Computed values

Sr$_2$SbCl (R$\bar{3}$m) by r2SCAN+rVV10 → formation energy -1.83 eV per atom
RhBi (Pnma) by r2SCAN → formation energy -0.19 eV per atom
LaRh5Si2 (I4/mmm) by r2SCAN → formation energy -0.73 eV per atom
Ba2PI (R-3m) by r2SCAN+rVV10 → formation energy -1.71 eV per atom
B20 MnSi (P213) by r2SCAN → formation energy -0.33 eV per atom [measured: formation enthalpy -14.48 kcal/mol (298 K)]
Sr2BiI (R-3m) by r2SCAN+rVV10 → formation energy -1.47 eV per atom
vacancy-ordered double perovskite Rb2TiCl6 (Fm-3m) by r2SCAN+rVV10 → formation energy -2.19 eV per atom [measured: formation enthalpy -1767 kJ/mol]
Ca2AsBr (R-3m, no. 166) by r2SCAN+rVV10 → formation energy -1.80 eV per atom